When Ti at the Σ13 (320)[001] symmetric tilt grain boundary in fcc Cu (substituting for Cu 1.7 Å from the boundary plane, one solute atom per 0.69 nm²) is calculated with r2SCAN meta-GGA (remark: this method missed its lab check), the segregation energy from a substitutional site in bulk Cu (negative if bound) is -0.23 eV.
We ran r2SCAN meta-GGA on Bi at the Cu(111)/β-Si3N4(0001) coincidence interface (substitution at the most compressed Cu site, coverage one solute per 0.50 nm², 9 and 1 surface cells matched, relative rotation 0°, Si3N4 strained -0.3% and -0.3%) (remark: not checked against measurements; an idealized interface, with no sites tried inside the Si3N4) and found that its segregation energy from a substitutional site in bulk Cu (negative if bound) is 0.06 eV.
When Zr segregant at the N-terminated Cu(111)/WC-type TaN(0001) coincidence interface (solute substitution for Cu at a distance of 0.5 Å from the interface plane, one solute per 0.66 nm², 4:3 surface-cell coincidence, 30° rotation, strain on TaN -0.6% and -0.6%) is calculated with r2SCAN meta-GGA (remark: not checked against measurements; an idealized interface, with no sites tried inside the TaN; the two sides sheared, so it depends on the coverage), the segregation energy from a substitutional site in bulk Cu (negative if bound) is -3.09 eV.
We ran DFT (PBEsol) on Ge at the coincidence interface of Cu(111) with N-terminated TiN(111) (one solute atom per 0.66 nm², matched at 4:3 surface cells, rotated by 30°, TiN strained by -2.4% and -2.4%) (remark: not checked against measurements; an idealized interface, with no sites tried inside the TiN) and found that its segregation energy from a substitutional site in bulk Cu (negative if bound) (most stable site) is 0.03 eV.